With G0W0@ωB97X-D3(BJ)//ωB97X-D3(BJ), we obtain for gaseous TeO3 (name: tellurium trioxide) an ionisation energy of occupied level 1, counted from the highest, degenerate levels grouped of 12.6 eV.
With r²SCAN on r²SCAN+rVV10 geometries, we obtain for a C atom (in C2H4; bonded to 2 H and C, and to Al of the surface; one of 2 alike) of the adsorbed product of the step Et* → CH2=CH2* + H* (earlier: Et is adsorbed alone) on Al(111) (clean surface) (θ = 0.91 nm⁻²) (remark: the product may have lower forms) a net Bader charge of the carbon atom in the ground state of -0.61 e, a final-state Bader charge of C, including the core-hole charge of -1.30 e and a number of electrons gained by the adsorbate on core-hole formation from Bader analysis, which overestimates the charge transfer of 0.52.
With DD-RSH-CAM, we obtain for Ba on Cd's site in zinc-blende CdTe (F-43m) a nearest-neighbour Ba–Te distance, charge state +2 of 3.42 Å, an off-center displacement of Ba (charge state +2) of 1.49 Å, a nearest-neighbour Ba–Te distance, charge state 0 of 3.19 Å and an off-center displacement of Ba (charge state 0) of 1.67 Å.
With transition-state theory on RPBE//r²SCAN+rVV10, we obtain for the etch step (*O)3Si(OH) + HF(g) + H2O(g) → (*O)2SiF(OH) + *OH + H2O(g) (HF breaking the Si-O back bond, with H2O as the proton's relay) on amorphous SiO2 terminated with free OH groups at 1.4 per nm² (Si site with initial Si-O bond lengths of 1.62, 1.63, 1.65 and 1.66 Å, cleavage of the 1.66 Å bond, 1.45 nm² surface cell) (remark: r2SCAN+rVV10 missed its lab check on barriers; one patch of a glass that a learned potential made; one site of one small amorphous model; the surface is metastable, as it has a lower form) a base-10 logarithm of the first-order rate constant in s⁻¹ for reaction of the adsorbed reactant at 25 °C of -5.9, a base-10 logarithm of the first-order rate constant in s⁻¹ for reaction of the adsorbed reactant at 250 °C of 1.7 and a base-10 logarithm of the first-order rate constant in s⁻¹ for reaction of the adsorbed reactant at 600 °C of 5.7.
Calculations on substitutional C on the Al site in Al7BN8 (Cm, No. 8) (ordered alloy, Wyckoff position 4b, coordinated by 4 N at an average distance of 1.90 Å) with DD-RSH-CAM (remark: a charge may not be stable; an unsure finite-size correction; the carriers may be the host's own; this method missed its lab check) yield a (3−/5−) charge transition level above the VBM of 5.86 eV and a (3−/5−) charge transition level below the CBM of 0.04 eV.
Calculations on Si3H8 adsorbed on Ni/Si-terminated NiSi(111) precovered with 1.3 iPr-amd per nm² (1.54 nm² cell, iPr-amd: N,N'-diisopropylacetamidinate) with rev-vdW-DF2 (remark: an adsorbed state may be short-lived; only a state on top of the layer, and a chemisorbed one may have been missed; it may split as it lands) yield a Bader charge on the adsorbate (net) of -0.03 e, a ΔΦ_ads of 0.19 eV and a highest-frequency harmonic mode of the adsorbate of 2159 cm⁻¹.
With rev-vdW-DF2, we obtain for C diffusion along the coincidence interface of Mo(110) with two sheets of graphene (cell matching 16:22, misorientation 6.2°, strain on graphene -0.1%/-2.6%) (remark: the same calculation in r2SCAN missed its lab check; an idealized interface; some host atoms leave their sites in the lowest form) an interstitial C energy relative to the most stable C site there of 0.00 eV.
With RPBE on r²SCAN geometries, we obtain for La migration by the vacancy mechanism in TaSi2 (P6222) (on Si's site, paired with a vacancy of Si, rich limits set by the pure elements or spontaneous vacancies, ignoring other compounds) (remark: the same calculation in r2SCAN missed its lab check; diffusion in real samples may be far faster) an activation energy for diffusion including vacancy formation in the tantalum-rich limit of 1.20 eV and an activation energy for diffusion including vacancy formation in the silicon-rich limit of 1.86 eV.
Calculations on an O atom (bonded to 2 In and 2 Ga at 1.88 to 2.36 Å) in amorphous In-Ga mixed oxide with a molar In-to-Ga ratio of 1:2 (defect-free, melt-quenched sample 6) with LAK on r²SCAN geometries (remark: such values missed their lab check; a learned potential made the glass) yield a C_Q (e²qQ/h) of ¹⁷O of -2.42 MHz.
Calculations on a C atom (in C5H5Mg; bonded to H, 2 C and Mg; one of 5 alike) of the adsorbed product of the step O-H* + MgCp2 → O-Mg(C5H5)* + CpH on hydroxylated w-ZnO(10-10), 3.0 OH_t + 3.0 OH_b + 3.0 H2O per nm² (θ = 0.75 nm⁻²) with r²SCAN ΔSCF on r²SCAN+rVV10 geometries (remark: its lab check passed, but had no case like this; the product may have lower forms) yield a C 1s BE (vs. E_vac of the adsorbate-free surface, one-point calibration to experiment) of 288.27 eV.
With DFT (r2SCAN), we obtain for an N DB with two Si back bonds near the Si3N4/(001) Si interface (3.0 Å into the amorphous Si3N4 from interface 1, total charge +1, reaction: N-H + H on an anion → bare N + H2) (remark: one path at one site in one model; more than one step, with one saddle converged; only H's modes are counted; not checked against measurements) a ZPE correction to the forward barrier (H) of -0.336 eV, a ZPE correction to E_a,fwd with D in place of H of -0.237 eV, a zero-point vibrational energy correction to the reverse activation barrier, ordinary hydrogen (¹H) of -0.136 eV, a ZPE(transition state) − ZPE(final state) for deuterium of -0.096 eV, a ΔE_ZPE (reaction, H) of -0.200 eV and a ZPE(final state) − ZPE(initial state), D isotope of -0.142 eV.
Calculations on the gas-phase ion-pair formation e⁻ + ScCp2(SH) → ScCp2⁺ + SH⁻ + e⁻ with PBE0-D3(BJ)//ωB97X-D3(BJ) (remark: not checked against measurements) yield a thermochemical threshold E_th(0 K) of 6.75 eV.
With r²SCAN-D4//ωB97X-D3(BJ), we obtain for the gas-phase abstraction Rh(MeCp)(chd) + Br → Rh(cyclo[CH2CHCHCHCHCH])(MeCp) + HBr (chd: 1,3-cyclohexadiene) (remark: the same calculation in ωB97M-V missed its lab check on transition metals' reaction enthalpies) an enthalpy change from reactants to products at 298 K of -30.6 kJ/mol.
Calculations on the reaction SiH3CH3* → CH3* + SiH3* on Si-terminated tetragonal MoSi2(112) precovered with 12.1 O per nm² (cell cross-section 1.24 nm^2) with RPBE//rev-vdW-DF2 (remark: not checked against measurements; the surface itself rearranges; the layer rearranges into a higher form than its reference, and a lower one may exist; the layer has a lower arrangement that the search missed; may include a further rebuilding of the surface) yield an energy of reaction with all species adsorbed separately of -0.23 eV.
With r²SCAN+rVV10, we obtain for the band of the skeletal bend at Si bonded to four O (mixed with the skeletal bend at O bonded to C and Si; the lower in wavenumber of 2 such; 5 modes per cell) at the reacting site after the step O-H* + Si(OEt)4 → O-Si(OEt)3* + EtOH on a-InGaZnO4 with 6.9 surface OH sites per nm² (supercell cross-section 1.2 nm²) (remark: not checked against measurements; one small patch, and a learned potential made the glass; the product may have lower forms; less sure, as it couples to atoms that were held) an absolute IR intensity A per cell (E-field perpendicular to the surface) of 9.5 km/mol.
With detailed balance with unit sticking on rev-vdW-DF2, we obtain for the CH3CHO/Ir(100) adsorption system (remark: this method missed its lab check on binding energies; some starts fell apart, so it may be short-lived) a log10 of the desorption rate constant in s⁻¹ at 200 °C of 5.7, a log10 of the desorption rate constant in s⁻¹ at 300 °C of 7.8 and a log10 of the desorption rate constant in s⁻¹ at 400 °C of 9.2.